Computed values

Crystal	Space group	Method	Hole mass (harmonic mean over directions) [m_e]
La2SeF2Cl2	R-3m	DFT (LDA)	0.904
Sr5Ca3Ni2S12	R32	optPBE-vdW	0.775